Computed values

amorphous La<sub>22.1</sub>Hf<sub>18</sub>O<sub>41.3</sub>N<sub>18.6</sub> | r2SCAN+rVV10 (remark: a learned potential made the glass) | density: 7.672 g/cm³ | Young's modulus: 105 GPa | mean coordination of the cations: 6.11 | mean bond length: 2.341 Å | formation energy: -3.05 eV/atom
amorphous Si<sub>32.9</sub>Mg<sub>4.9</sub>O<sub>45.4</sub>N<sub>16.8</sub> | r2SCAN+rVV10 (remark: a learned potential made the glass) | density: 2.632 g/cm³ | Young's modulus: 116 GPa | mean coordination of the cations: 4.08 | mean bond length: 1.724 Å | formation energy: -2.37 eV/atom
amorphous Sn-Zn-In-Ga-O (cation ratio Sn:Zn:In:Ga = 41:40:11:8) | r2SCAN+rVV10 (remark: a learned potential made the glass) | density: 6.288 g/cm³ | Young's modulus: 119 GPa | mean coordination of the cations: 5.22 | mean bond length: 2.045 Å | formation energy: -1.73 eV/atom
iron-silicon-phosphorus-carbon glass (70 at.% Fe, 9 at.% Si, 11 at.% P and 10 at.% C) | r²SCAN (remark: a learned potential made the glass) | density: 6.863 g/cm³ | mean coordination: 11.5 | mean bond length: 2.500 Å | formation energy: 0.0149 eV/atom
amorphous In58Ga24Mg18 oxide | r2SCAN+rVV10 (remark: a learned potential made the glass) | density: 6.044 g/cm³ | Young's modulus: 119 GPa | mean coordination of the cations: 5.23 | mean bond length: 2.080 Å | formation energy: -2.01 eV/atom
nickel-zirconium glass (69 at.% Ni and 31 at.% Zr) | r²SCAN (remark: a learned potential made the glass) | density: 8.180 g/cm³ | mean bond length: 2.685 Å | formation energy: -0.321 eV/atom
amorphous arsenic-selenium (16 at.% As and 84 at.% Se) | r2SCAN+rVV10 (remark: a learned potential made the glass) | density: 4.294 g/cm³ | Young's modulus: 13.5 GPa | mean coordination: 2.15 | mean bond length: 2.389 Å
amorphous Al52B48 oxynitride with 24% N | r2SCAN+rVV10 (remark: a learned potential made the glass) | density: 2.661 g/cm³ | Young's modulus: 122 GPa | mean coordination of the cations: 3.79 | mean bond length: 1.669 Å | formation energy: -2.42 eV/atom
amorphous Sr-doped HfO<sub>2</sub> (7 cation % Sr) | r2SCAN+rVV10 (remark: a learned potential made the glass) | density: 9.187 g/cm³ | Young's modulus: 152 GPa | mean coordination of the cations: 6.55 | mean bond length: 2.154 Å | formation energy: -3.72 eV/atom
amorphous In78Zn15Zr7 oxide | r2SCAN+rVV10 (remark: a learned potential made the glass) | density: 6.687 g/cm³ | Young's modulus: 110 GPa | mean coordination of the cations: 5.51 | mean bond length: 2.140 Å | formation energy: -1.91 eV/atom
amorphous As11Se89 | r2SCAN+rVV10 (remark: a learned potential made the glass) | density: 4.228 g/cm³ | Young's modulus: 12.7 GPa | mean coordination: 2.11 | mean bond length: 2.377 Å | formation energy: 0.0595 eV/atom
amorphous Si-Zn-O (cation ratio Si:Zn = 69:31) | r2SCAN+rVV10 (remark: a learned potential made the glass) | density: 2.935 g/cm³ | Young's modulus: 61.0 GPa | mean coordination of the cations: 3.94 | mean bond length: 1.725 Å | formation energy: -2.62 eV/atom